intermetallic Nb2MnPd [P4/mmm] by DFT (r2SCAN) -> calculated VBM–CBM gap 0.0 eV
Ti3Cu2Ga [P4/mmm] by DFT (r2SCAN) -> ε2 at 0.5 eV excluding the intraband (Drude) term 65, ε2 at 0.75 eV excluding the intraband (Drude) term 42, ε2 at 1 eV excluding the intraband (Drude) term 28, ε2 at 1.25 eV excluding the intraband (Drude) term 26, ε2 at 1.5 eV excluding the intraband (Drude) term 19, ε2 at 2 eV excluding the intraband (Drude) term 16
intermetallic YMg4Rh [Pmma] by DFT (r2SCAN) -> color coordinate L* 82, CIELAB a* 1, CIE 1976 b* coordinate 5, chroma in the CIE L*a*b* colour space 6
intermetallic MgPd2In4 [R-3m] by DFT (r2SCAN) -> Pd 4d orbital occupancy per atom 9.4, occupied Pd 4d band centre relative to EF -3.43 eV, In 5s orbital occupancy per atom 1.2, occupied In 5s band centre relative to EF -5.42 eV, In 5p orbital occupancy per atom 2.0, occupied In 5p band centre relative to EF -2.87 eV
Fr2MnTe2 [Ibam] by r2SCAN+rVV10 -> average Bader volume per Fr atom 47.3 Å³, average Bader volume per Mn atom 16.1 Å³, average Bader volume per Te atom 54.3 Å³
intermetallic LaZrPt [P4/nmm] by DFT (r2SCAN) -> Re εr at 633 nm wavelength 0.56, ε2 at 633 nm 20
Hf4C3P [R-3m] by DFT (r2SCAN) -> unscreened Drude plasma energy 4.13 eV, minimum Drude plasma frequency over polarization directions 1.71 eV, energy of the lowest plasmon mode 20.83 eV, total solar absorptance of an opaque surface 52 %, daylight transmittance of a 10 nm film 35 %, width of the hyperbolic frequency range 0.52 eV
H8O8PtSr2 [P21/c] by DFT (r2SCAN) -> Pt 5d orbital occupancy per atom 7.7, centre of gravity of the occupied Pt 5d states with respect to the top of the valence band -3.25 eV, O 2p orbital occupancy per atom 5.1, centre of gravity of the occupied O 2p states with respect to the top of the valence band -3.34 eV, H 1s orbital occupancy per atom 0.3, centre of gravity of the occupied H 1s states with respect to the top of the valence band -6.13 eV
Bi2Cl7Se2 [P4/n] by hybrid DFT (HSE06) -> calculated minimum direct energy gap 2.25 eV, bandgap calculated with spin–orbit coupling (SOC) 2.15 eV, calculated lowest direct energy gap with spin–orbit effects 2.20 eV
yttrium scandium magnesium carbide (Y2ScMgC) [P4/mmm] by DFT (r2SCAN) -> yttrium 4d density of states at the Fermi energy per eV per yttrium atom 1.14, scandium 3d density of states at the Fermi energy per eV per scandium atom 0.79, carbon 2p density of states at the Fermi energy per eV per carbon atom 0.049
Ag2Ba2CuF14Zn [C2/c] by r2SCAN+U -> minimum copper–fluorine bond distance d_min 1.91 Å, minimum zinc–fluorine bond distance d_min 2.02 Å, minimum silver–fluorine bond distance d_min 2.06 Å, minimum barium–fluorine bond distance d_min 2.66 Å
intermetallic Zr3Zn4Sn2 [C2/m] by DFT (r2SCAN) -> color coordinate L* 75, CIELAB a* 1, CIE 1976 b* coordinate 2, chroma in the CIE L*a*b* colour space 2
intermetallic Nb2NiAu [P4/mmm] by DFT (r2SCAN) -> Nb 4d orbital occupancy per atom 4.4, occupied Nb 4d band centre relative to EF -2.35 eV, Ni 3d orbital occupancy per atom 8.8, occupied Ni 3d band centre relative to EF -2.09 eV, Au 5d orbital occupancy per atom 9.4, occupied Au 5d band centre relative to EF -5.83 eV
Y2FeCoAl4 [Amm2] by DFT (r2SCAN) -> average Bader volume per Y atom 16.1 Å³, average Bader volume per Fe atom 26.6 Å³, average Bader volume per Co atom 27.5 Å³, average Bader volume per Al atom 14.5 Å³
strontium cerium neptunium nitride (Sr3CeNp2N6) [C2/m] by DFT (r2SCAN) -> Ce 5d orbital occupancy per atom 1.7, centre of gravity of the occupied Ce 5d states with respect to the top of the valence band -2.72 eV, Ce 4f orbital occupancy per atom 0.9, centre of gravity of the occupied Ce 4f states with respect to the top of the valence band -1.69 eV, Np 6d orbital occupancy per atom 1.7, centre of gravity of the occupied Np 6d states with respect to the top of the valence band -2.82 eV
CCo2GeY2 [Immm] by DFT (r2SCAN) -> formation enthalpy -0.5 eV/atom
titanium tantalum phosphide (TiTa2P) [Cmcm] by DFT (r2SCAN) -> mean atoms-in-molecules (AIM) charge on Ti 1.19 e, mean atoms-in-molecules (AIM) charge on Ta 0.31 e, mean atoms-in-molecules (AIM) charge on P -1.82 e
C5H15NO6P2 [P-1] by hybrid DFT (HSE06) -> calculated minimum direct energy gap 8.04 eV, bandgap calculated with spin–orbit coupling (SOC) 7.97 eV
ILi4N [Pbcm] by DFT (r2SCAN) -> formation enthalpy -0.8 eV/atom
intermetallic Cu3Ag [Pmmm] by DFT (r2SCAN) -> nearest-neighbour spacing d(Cu–Cu) 2.51 Å, minimum copper–silver bond distance d_min 2.66 Å
HfZrPd3 [C2/m] by DFT (r2SCAN) -> mean atoms-in-molecules (AIM) charge on Hf 1.62 e, mean atoms-in-molecules (AIM) charge on Zr 1.55 e, mean atoms-in-molecules (AIM) charge on Pd -1.06 e
C12H15BrN2O2 [P21/m] by r2SCAN+rVV10 -> electron density-of-states effective mass 8.5 m0, electron effective density of states (Nc) at 300 K 6.2e+20 cm⁻³, energy separation to the next conduction band 0.13 eV, mh 7.7 m0, hole density-of-states effective mass 6.7 m0, valence band effective density of states Nv at 300 K 4.4e+20 cm⁻³
CaO4Sb2 [C2/m] by r2SCAN+rVV10 -> calculated hydrostatic deformation potential of the lowest direct gap (dE/d ln V) 1.56 eV, bulk modulus (K) 28.1 GPa
intermetallic Rh2Zn3 [P4/m] by DFT (r2SCAN) -> shear modulus of elasticity 68.0 GPa, modulus of elasticity 180 GPa, Poisson ratio (ν) 0.32, calculated density 9.92 g/cm³, bulk modulus (K) 168 GPa, universal anisotropy 1.1